Computed values

Within r2SCAN+U, ScVO<sub>3</sub> in Ibca is found to have a shear modulus G of 87 GPa and a modulus of elasticity of 228 GPa.
Bi<sub>6</sub>NbO<sub>12</sub> in R-3 was studied in DFT (r2SCAN), where its shear modulus G equals 30 GPa and its modulus of elasticity equals 80 GPa.
Within DFT (r2SCAN), SrCe2N3 in P63/mmc is found to have a shear modulus G of 63 GPa and a modulus of elasticity of 160 GPa.
Sr<sub>2</sub>CuSb<sub>2</sub>O<sub>8</sub> in C2/m was studied in r2SCAN+U, where its shear modulus G equals 34 GPa and its modulus of elasticity equals 93 GPa.
AgMg<sub>2</sub>GaSe<sub>4</sub> in Pmn2<sub>1</sub> was studied in DFT (r2SCAN), where its shear modulus G equals 17 GPa and its modulus of elasticity equals 47 GPa.
Within DFT (r2SCAN), Li<sub>2</sub>ZnMnF<sub>6</sub> in R-3 is found to have a shear modulus G of 33 GPa and a modulus of elasticity of 88 GPa.
Within DFT (r2SCAN), Ac<sub>3</sub>Pt<sub>8</sub>Au in R3m is found to have a shear modulus G of 46 GPa and a modulus of elasticity of 124 GPa.
Within DFT (r2SCAN), Zr2TcIn in Fm-3m is found to have a shear modulus G of 39 GPa and a modulus of elasticity of 106 GPa.